the reaction CH3N(CH)CHC(CH2)O* → CH3NCHC(CH2)O* + CH* on Ni/Si-terminated NiSi(010) (axes b < a < c); optB88-vdW//rev-vdW-DF2 (remark: the same calculation in rev-vdW-DF2 missed its lab check); activation barrier from the adsorbed reactant: 1.17 eV
3-atom gold cluster adsorbed on the α-cristobalite SiO$_{2}$(101) surface bearing 2.4 trimethylsiloxy and 2.4 OH groups per nm², lowest-energy isomer identified, without surface reaction; r²SCAN+rVV10 (remark: this method missed its lab check; may include a change of the surface itself; an atom lies within the surface); binding energy per atom against isolated adatoms (positive if bound): 1.24 eV; energy to detach one atom as an isolated adatom: 0.83 eV; energy per atom relative to the bulk metal: 1.89 eV; binding energy per atom against free atoms (positive if bound): 1.93 eV
GaSe/SnSSe van der Waals heterostructure with GaSe below and SnSSe above, AbbA CbA stacked, SnSSe sequence S-Sn-Se from the bottom, bottom-up stacking notation, uppercase anions, strained into a commensurate 1×1 cell; HSE06 on r²SCAN+rVV10 geometries (remark: not checked against measurements); calculated band gap: 1.1 eV
2H-MoTe$_{2}$, Pd$_{\mathrm{i}}$; HSE06 hybrid DFT (remark: this charge state isn't settled); distance from the Pd atom to its nearest neighbour, Te (charge +1): 2.52 Å
c-Si, C$_{\mathrm{i}}$–Bi$_{\mathrm{Si}}$ complex, total spin moment of 1 μB in the 0 charge state and 0 μB in the -1 charge state; HSE06 + one-dimensional multiphonon theory (remark: other routes probably dominate; such values missed their lab check badly, and real capture can be far faster); direct multiphonon capture cross-section at 300 K (electron capture at charge 0): 1e-16 cm²; direct multiphonon capture cross-section at 150 K (electron capture at charge 0): 2.7e-17 cm²; direct multiphonon capture cross-section at 450 K (electron capture at charge 0): 2.6e-16 cm²; direct multiphonon capture coefficient at 300 K (electron capture at charge 0): 2.1e-09 cm³/s; activation energy of the capture cross-section near 300 K (electron capture at charge 0): 0.06 eV
wurtzite ZnO [P6$_{3}$mc], Ru$_{\mathrm{Zn}}$, charge 0, spin 2, about Cs symmetry, nucleus: O with 4 Zn at 1.98 to 1.99 Å, 3.11 Å from the atom with the most spin; r²SCAN on HSE06 geometries (remark: in a test radical the isotropic part was over 25% off the all-electron value); isotropic ¹⁷O hyperfine coupling a: -5.38 MHz; axial ¹⁷O hyperfine coupling b (A∥ = a + 2b): -0.87 MHz
oxidation of SiH$_{2}$(NH$_{2}$)-H at its Si-H bond by HO$_{2}$⁻ in aqueous solution (cluster model of H-rich nitride or polysilazane), 1 M etchant, +3 explicit H2O, multi-step oxidation; ωB97M-V/SMD//B3LYP-D4 (remark: this method missed its lab check); electronic energy of the reactant complex relative to the separated reactants: -26.6 kJ/mol; electronic energy of the first intermediate relative to the separated reactants (adduct): -52.1 kJ/mol; electronic energy of the second transition state relative to the separated reactants (H transfer): -27.4 kJ/mol; electronic energy of the second intermediate relative to the separated reactants (adduct): -70.4 kJ/mol; electronic energy of the third transition state relative to the separated reactants (Si-O forms): -35.2 kJ/mol; electronic energy of the third intermediate relative to the separated reactants (adduct): -71.1 kJ/mol
6-atom Co cluster on bare CoSi2(111), ending in a Si-Co-Si trilayer, lowest-energy isomer identified, without surface reaction; r²SCAN+rVV10 (remark: this method missed its lab check; a larger cell may hold a lower, longer shape; the flat form isn't level); binding energy per atom against isolated adatoms (positive if bound): -0.72 eV; energy to detach one atom as an isolated adatom: -0.52 eV; binding energy per atom against free atoms (positive if bound): 4.80 eV; energy to split into adsorbed clusters of 4 and 2 atoms: -0.61 eV; energy to split into adsorbed clusters of 3 and 3 atoms: -0.80 eV
Al$_{2}$O$_{3}$/4H-SiC(0001) interface, O atom (bonded to 3 Al at 1.77 to 1.86 Å; 3.1 Å from the defect's centre; 3.0 Å into the amorphous Al2O3 from the interface at the Si face (0001) of 4H-SiC) at an O vacancy (charge +2; 2.9 Å into the amorphous Al2O3 from the interface at the Si face (0001) of 4H-SiC) in a stack; HSE06 ΔSCF (remark: atoms' shifts narrowly missed their lab check; one small model of the interface; includes a wider rearrangement of the stack; atoms move off their sites); core-level O 1s binding-energy shift (relative to the same atom without the defect): 2.05 eV
Co$_{2}$Si [Pnma], randomly placed Si vacancies, 12.0 per 100 lattice sites, i.e. 36% of the Si sublattice, ferromagnetic initialization; DFT (PBEsol) (remark: the lattice partly rebuilt itself on relaxing; a cell changed shape, which a film might not allow; not fully relaxed); typical distance from Si to the nearest Si: 2.97 Å; typical distance from Si to the nearest Co: 2.24 Å; typical distance from Co to the nearest Co: 2.34 Å
amorphous ternary oxide containing indium and zinc in a mole ratio of 1 to 2, Zn atom (neighbours O at 1.94, 2.03, 2.08, 2.11 and 2.16 Å; nearest metal Zn at 2.68 Å; 2.79 Å from the defect) at interstitial H (charge +1; as a hydroxyl; nearest metals Zn at 2.2 Å, In at 2.5 Å, In at 2.7 Å, Zn at 2.8 Å and Zn at 2.9 Å); LAK ΔSCF on r²SCAN geometries (remark: not checked against measurements; a learned potential made the glass; without the cell's charged background, about 0.2 eV higher per unit of positive charge); core-level Zn 2p binding-energy shift (relative to its element's mean in the defect-free film): 0.00 eV
Si$_{2}$Cl$_{6}$/Si-terminated Mo$_{3}$Si(110) with an O precoverage of 14.8 nm⁻², simulation cell of 1.35 nm² in the surface plane; rev-vdW-DF2 (remark: the surface itself rearranges; the layer rearranges into a lower form than its reference; the layer has a lower arrangement that the search missed); net Bader charge on the adsorbate: 0.02 e; work function change on adsorption: -0.01 eV; highest harmonic wavenumber of the adsorbate: 595 cm-1
InGaZnO4 [P2/m], N on O's site next to N on O's site, Ga and Zn ordered in rows, charge +1, spin 1/2, on the O site with 2 Ga and 2 Zn at a mean 1.99 Å and the O site with 2 Ga and 2 Zn at a mean 1.99 Å, about C2h symmetry, nucleus: Ga with 5 O at 1.88 to 2.16 Å, 3.55 Å from the atom with the most spin, mean of 4 alike; HSE06 hybrid DFT (remark: the sign means little, as η is near 1); quadrupole coupling eQVzz/h of ⁶⁹Ga: -8.59 MHz; field-gradient asymmetry η: 0.96
clean W(110), ordered monolayer of the phosphonic acid C7H9O3P (R-PO(OH)2 → RPO3H* + ½ H2, R = benzyl), areal density 4.04 nm⁻², 2-molecule supercell; r²SCAN+rVV10 on rev-vdW-DF2 geometries (remark: this kind of calculation missed its lab check; such changes were mostly too negative); change in work function on coating: -2.58 eV
monoclinic ZrO$_{2}$ [P2$_{1}$/c], V$_{\mathrm{O}}$–Hf$_{\mathrm{Zr}}$ complex, charge +2, on the O site with 3 Zr at 2.05 to 2.16 Å, atom: Hf with 6 O at 2.02 to 2.14 Å, part of the defect; PBEsol ΔSCF on r²SCAN geometries (remark: such values missed their lab check, which had only other elements; the frozen core may make Hf's shifts 10 to 20% too large); core-level Hf 4f binding-energy shift (relative to Hf on Zr's site at charge 0): 0.46 eV
amorphous InGaZnO_x (In/Ga/Zn molar ratio 2/1/2), O atom (bonded to 2 In and 2 Zn; 3.19 Å from the defect) at interstitial H (charge -1; as H on metal; nearest metals Zn at 1.6 Å, In at 1.9 Å, Ga at 3.4 Å, Zn at 3.5 Å and Zn at 3.5 Å); LAK on r²SCAN geometries (remark: such values missed their lab check; a learned potential made the glass; usually not the lowest form at this charge); quadrupole coupling C_Q of ¹⁷O: 0.99 MHz
theta-Al$_{2}$O$_{3}$, Si$_{\mathrm{Al}}$–Si$_{\mathrm{Al}}$ complex, charge +1, spin 1/2, on the Al site with 4 O at a mean 1.77 Å and the Al site with 4 O at a mean 1.77 Å, about Cs symmetry, nucleus: O with 3 Al at 1.75 to 1.86 Å, 3.1 Å from the atom with the most spin; DD-PBE0 on HSE06 geometries (remark: this charge is never the stable one); isotropic ¹⁷O hyperfine coupling a: -22.1 MHz; axial ¹⁷O hyperfine coupling b (A∥ = a + 2b): -3.47 MHz; quadrupole coupling eQVzz/h of ¹⁷O: 3.35 MHz; net spin on the atom (in its Voronoi cell): 0.039 electrons
wurtzite GaN, Ir$_{\mathrm{Ga}}$, charge -1, spin 3/2, about C3v symmetry, nucleus: Ga with 4 N at 1.91 to 1.95 Å, 3.25 Å from the atom with the most spin, mean of 3 alike; HSE06 hybrid DFT; quadrupole coupling eQVzz/h of ⁶⁹Ga: -10.6 MHz; field-gradient asymmetry η: 0.17; net spin on the atom (in its Voronoi cell): 0.009 electrons; net s spin on the atom (in its PAW sphere): 0.001 electrons; net p spin on the atom (in its PAW sphere): 0.001 electrons; net d spin on the atom (in its PAW sphere): 0.004 electrons
H interstitial near where HfO$_{2}$ meets the (110) face of GaAs, 1.9 Å into the GaAs from interface 2, the lower (110) face of GaAs against HfO2, bonded to 1 As + 1 Ga at charge +1, bonded to 1 Ga at charge -1; TASK (remark: one site in one model; includes a wider rearrangement of the stack; not converged with the cell's size; its depth differs with its charge; the same calculation in HSE06 missed its lab check); effective correlation energy U (charge 0): -1.21 eV
the aqueous cleavage of the Si-Si bond of Si(SiH3)(OH)2-SiH3 (a cluster model of silicon) by water, 2 further explicit waters, in pure water, an alternative to the lowest path found, direct path with no adduct; r²SCAN-D4/SMD//B3LYP-D4 (remark: this method missed its lab check); Gibbs energy barrier at 25 °C (largest rise from the reactants or any minimum reached first): 90.2 kJ/mol
amorphous ternary oxide containing gallium and zinc in a mole ratio of 1 to 1, Zn atom (bonded to 5 O at 1.95 to 2.27 Å), defect-free, melt-quenched sample 7; LAK on r²SCAN geometries (remark: such values missed their lab check; a learned potential made the glass); quadrupole coupling C_Q of ⁶⁷Zn: -19.3 MHz
Cu [Fm$\bar{3}$m], free-standing 1.14 nm thick (110) film, 9 atomic layers thick, top surface covered by an ordered oxygen overlayer at 5.5 atoms nm⁻²; PBEsol on rescaled r²SCAN geometries (remark: this method missed its lab check on elements' work functions); work function (mean of the top and bottom faces): 5.02 eV
amorphous ternary oxide containing gallium and zinc in a mole ratio of 1 to 2, O atom (bonded to 1 Ga and 2 Zn; 2.99 Å from the defect) at an O vacancy (charge +2; the missing O was bonded to 1 Ga and 2 Zn; nearest metals Zn at 2.4 Å, Ga at 2.4 Å, Zn at 3.0 Å, Zn at 3.2 Å and Zn at 3.5 Å); r2SCAN meta-GGA (remark: such values missed their lab check; a learned potential made the glass); quadrupole coupling C_Q of ¹⁷O: 5.78 MHz; field-gradient asymmetry η: 0.25
amorphous Zn$_{2}$SiO$_{4}$ with one added Rh atom, charge state +2, E$_{F}$ at midgap, averaged over the lowest-energy site of each cell; PBEsol on r²SCAN geometries (remark: not checked against measurements; a learned potential made the glass); solution energy (against bulk Rh): 2.20 eV; solution energy (against a free Rh atom): -4.48 eV
Zn-O bond cleavage in Zn(OH)(H$_{2}$O)$_{2}$-OGa(OH)$_{2}$(H$_{2}$O) (a cluster model for In, Ga, Zn or Sn oxides such as IGZO or ITO) by aqueous HCl, 3 additional explicit water molecules, 1 M preassociated etchant, incoming ligand binds to the metal first; ωB97M-V/SMD//B3LYP-D4 (remark: this method missed its lab check; the metal has fewer neighbors than in many solids, so may react far more easily than its film; the metal may hold too few waters; ωB97M-V's barriers on metals are below measured ones; forms with a further bridge, which can be much lower, were left out); gas-phase electronic part of the Gibbs energy barrier at 25 °C: -11.7 kJ/mol; continuum solvation part of the Gibbs energy barrier at 25 °C: 29.7 kJ/mol; zero-point part of the Gibbs energy barrier at 25 °C: 0.1 kJ/mol; thermal enthalpy part of the Gibbs energy barrier at 25 °C: -2.8 kJ/mol; entropic (-TΔS) part of the Gibbs energy barrier at 25 °C: 5.4 kJ/mol
hexagonal La$_{2}$O$_{3}$(0001) hydroxylated to 10.0 OH groups/nm², surface O atom (bonded to 3 La, and to Al of the adsorbate; 0.4 Å below the adsorbate-free surface's top heavy atom) beside the adsorbed product of the step O-H* + O-AlMe2* → (O)2AlMe* + CH4 (earlier: AlMe3 monomer binds at O-H and loses Me as CH4), coverage = 0.83/nm2; r²SCAN on r²SCAN+rVV10 geometries (remark: one of several forms of this termination; the surface is metastable, as it has a lower form; the product may have lower forms; a little less sure, as it converged slowly); Bader charge of O (with the core hole, counting its charge): -0.90 e
gallium-doped Hf$_{0.25}$Zr$_{0.75}$O$_{2}$ in the polar Pca2_1 phase, Ga on 6.25% of cation sites with compensating V_O on 1.56% of O sites, fully relaxed, single Zr$_{23}$Hf$_{7}$Ga$_{2}$O$_{63}$ SQS; DFT (PBEsol); mean static permittivity (at fixed strain): 27.9; static permittivity along the long axis a (at fixed strain): 22.1; static permittivity along b (at fixed strain): 28.4; static permittivity along the polar axis c (at fixed strain): 33.2
amorphous-phase In$_{2}$O$_{3}$, In atom (bonded to 6 O; 3.68 Å from the defect) at an O vacancy (charge +2; the missing O was bonded to 3 In; nearest metals In at 2.2 Å, In at 2.4 Å, In at 2.6 Å, In at 3.0 Å and In at 3.4 Å); r2SCAN meta-GGA (remark: not checked against measurements; a learned potential made the glass; without the cell's charged background, about 0.2 eV higher per unit of positive charge; with the core hole its sign may differ); initial-state In 1s binding-energy shift (relative to its element's mean in the defect-free film): 0.07 eV; initial-state In 1s binding-energy shift (relative to the same atom without the defect): -0.06 eV
Al(CH3CH(CH2)CH3)(acac) adsorbed on Al/Cu-terminated θ-CuAl2(101), acac: acetylacetonate; r²SCAN+rVV10//rev-vdW-DF2 (remark: the same calculation in rev-vdW-DF2 missed its lab check); formation energy (against Al(s), CH4(g), H2O(g) and H2(g)): 5.37 eV
amorphous In-Zn oxide (In:Zn = 5:1), In atom (bonded to 5 O; to 6 O without the defect; 2.47 Å from the defect) at an O vacancy holding one H (charge +1; as H on metal; the missing O was bonded to 2 In and 1 Zn; nearest metals Zn at 1.9 Å, In at 2.2 Å, In at 2.5 Å, Zn at 3.2 Å and In at 3.2 Å); r2SCAN meta-GGA (remark: not checked against measurements; a learned potential made the glass; without the cell's charged background, about 0.2 eV higher per unit of positive charge; with the core hole its sign may differ); initial-state In 1s binding-energy shift (relative to its element's mean in the defect-free film): 0.43 eV; initial-state In 1s binding-energy shift (relative to the same atom without the defect): 0.46 eV
gaseous FeO(OH)2, name: dihydroxooxoiron; binary-encounter-Bethe (BEB) theory on G0W0 levels//ωB97X-D3(BJ) (remark: not checked against measurements); total electron-impact ionization cross section at 12 eV: 0.0738 Å²; total electron-impact ionization cross section at 15 eV: 0.862 Å²; total electron-impact ionization cross section at 20 eV: 2.57 Å²; total electron-impact ionization cross section at 30 eV: 5.15 Å²; total electron-impact ionization cross section at 50 eV: 7.78 Å²; total electron-impact ionization cross section at 70 eV: 8.76 Å²
rearranged amorphous Si$_{3}$N$_{4}$ with NH$_{2}$ and NH groups, one impact of a neutral 50 eV Ar atom, perpendicular incidence, path 1.32 Å from one N lying 3.1 Å below the top and 1.86 Å from a second N lying 2.8 Å below the top, slab temperature 0 K, depths referenced to the highest host atom, positive downward; r²SCAN molecular dynamics (remark: one trajectory, not a mean; a learned potential made the glass); distance from the projectile to its nearest atom (at 0.8 fs): 3.04 Å; distance from the projectile to its nearest atom (at 5 fs): 2.95 Å; distance from the projectile to its nearest atom (at 9.2 fs): 3.00 Å; distance from the projectile to its nearest atom (at 13.4 fs): 2.52 Å; distance from the projectile to its nearest atom (at 17.6 fs): 2.03 Å; distance from the projectile to its nearest atom (at 22.9 fs): 1.56 Å